We ran r2SCAN meta-GGA on SrBi2S4 (space group Cmcm) (remark: doubtful) and found that its mh* (harmonic average over directions) is 0.402 m0. We ran DFT (PBEsol) on Gd3Na2InS6 (space group C2/m) and found that its mh* (harmonic average over directions) is 0.832 m0, its Hill-averaged shear modulus GH is 25.97 GPa, its Young's modulus (Voigt–Reuss–Hill average) is 65.43 GPa, its max. atomic spin moment ms is 6.920 Bohr magnetons, its Poisson's ratio (Hill) is 0.260 and its longitudinal sound speed in the polycrystalline material is 4.074 km s⁻¹. We ran optPBE-vdW on Ca2HFCl2 (space group P-4m2) and found that its mh* (harmonic average over directions) is 1.476 m0, its Hill-averaged shear modulus GH is 26.46 GPa, its Young's modulus (Voigt–Reuss–Hill average) is 67.34 GPa, its elastic modulus C11 is 96.27 GPa and its elastic modulus C12 is 29.01 GPa. We ran r2SCAN meta-GGA on Ca2Y4SO7 (space group R3m) (remark: doubtful) and found that its mh* (harmonic average over directions) is 1.575 m0. We ran vdW-DF-cx on HfGeO4 (space group C222_1) (remark: doubtful) and found that its mh* (harmonic average over directions) is 2.671 m0. When Sr2Ca4TeS5 (space group C2) is calculated with r²SCAN+D3(BJ), the mh* (harmonic average over directions) is 0.573 m0. We ran LMBJ on YSbO4 (space group Cmmm) and found that its mh* (harmonic average over directions) is 2.721 m0. We ran r²SCAN-L on KLi2F3 (space group I4/mmm) and found that its mh* (harmonic average over directions) is 2.192 m0. When Li2ZnBr2Cl2 (space group Cmm2) is calculated with SG4, the mh* (harmonic average over directions) is 1.219 m0, the Hill-averaged shear modulus GH is 6.39 GPa, the Young's modulus (Voigt–Reuss–Hill average) is 16.67 GPa, the highest zone-center phonon frequency of the computed cell is 362.0 cm⁻¹, the formation energy referenced to the P-42m phases of Li2ZnBr4 and Li2ZnCl4 is 0.201 meV atom⁻¹ and the Poisson's ratio (Hill) is 0.304. We ran MS1 on NaAg3SiSe4 (space group P-43m) and found that its mh* (harmonic average over directions) is 0.651 m0. When ordered RbIn0.5Ga0.5S2 (space group P2/m) is calculated with DFT-LDA (remark: doubtful), the mh* (harmonic average over directions) is 0.798 m0. When Rb4HgSb2 (space group R-3m) is calculated with AK13, the mh* (harmonic average over directions) is 3.361 m0. When Hf2NbV5S12 (space group P1) is calculated with DFT (PBEsol) (remark: doubtful), the mh* (harmonic average over directions) is 1.134 m0. We ran DFT (PBEsol) on LaScIn2N4 (space group C2/m) and found that its mh* (harmonic average over directions) is 0.619 m0, its Hill-averaged shear modulus GH is 60.18 GPa, its Young's modulus (Voigt–Reuss–Hill average) is 157.4 GPa, its Poisson's ratio (Hill) is 0.307 and its longitudinal sound speed in the polycrystalline material is 5.503 km s⁻¹. We ran rev-vdW-DF2 on Lu2S2Se (space group Immm) (remark: doubtful) and found that its mh* (harmonic average over directions) is 0.635 m0. When Cu3AuI4 (space group P-43m) is calculated with r2SCAN meta-GGA, the mh* (harmonic average over directions) is 0.409 m0 and the formation energy referenced to the F-43m phases of CuI and AuI is 5.762 meV atom⁻¹. When TiSb2O6F2 (space group P-3) is calculated with r2SCAN meta-GGA (remark: doubtful), the mh* (harmonic average over directions) is 4.288 m0. We ran mBEEF on Pb2MgS3 (space group P-3m1) and found that its mh* (harmonic average over directions) is 0.258 m0. We ran MGGAC on SrTaNO2 (space group I4cm) and found that its mh* (harmonic average over directions) is 0.524 m0. When ordered AlP0.4As0.4Sb0.2 (space group R3m) is calculated with DFT-LDA, the mh* (harmonic average over directions) is 0.283 m0. We ran WC on Na2MgH4 (space group I4/mmm) (remark: doubtful) and found that its mh* (harmonic average over directions) is 0.969 m0. We ran DFT (PBEsol) on YSc2Al2N5 (space group Cm) and found that its mh* (harmonic average over directions) is 0.434 m0 and its highest zone-center phonon frequency of the computed cell is 719.5 cm⁻¹. We ran DFT (PBEsol) on Zn7S3SeTe3 (space group R3m) (remark: doubtful: the gap is so narrow that the bands may be inverted) and found that its mh* (harmonic average over directions) is 0.217 m0. When Al6PSb5 (space group Pmm2) is calculated with DFT-LDA, the mh* (harmonic average over directions) is 0.283 m0.